Simulation summary

[r2SCAN+rVV10] amorphous HfO2 with 6.7 OH per nm², surface O atom (bonded to H and Hf, and to Al of the adsorbate; level with the adsorbate-free surface's top heavy atom) beside the adsorbed product of the step O-H* + AlCl3 → O-AlCl2* + HCl, coverage 0.84 per nm² (remark: one small patch, and a learned potential made the glass; the product may have lower forms): length of the O–H bond = 0.96 angstrom, length of the O–Hf bond = 2.19 angstrom, surface–adsorbate O–Al bond length = 1.82 angstrom
[r2SCAN+rVV10] SiO2(101) (α-cristobalite) with 4.9 Si-H per nm², O atom (in HO2; bonded to H and O; donating an H bond to O) of reacted O3 (split into OH (with H from the slab, on Si) and HO2 (with H from the slab, on Si)), coverage = 0.61/nm2 (remark: other products may be lower): length of the O–H bond = 0.97 angstrom, O-O bond distance = 1.47 angstrom, r(H···O) as hydrogen-bond donor = 2.03 angstrom, height h above the top non-H atom of the adsorbate-free slab = 1.3 angstrom
[r2SCAN+rVV10] fluorinated bixbyite In2O3(111), with 3.4 bridging F per nm², surface O atom (bonded to H and 3 In; 0.9 Å below the adsorbate-free surface's top heavy atom) beside reacted hexafluoroacetylacetone (enol) (split into C5HF6O2 (on In) and H (on O)), coverage 0.56 per nm² (remark: other products may be lower): length of the O–H bond = 0.97 angstrom, shortest O-In bond distance = 2.19 angstrom, maximum bond distance r_max(O–In) = 2.32 angstrom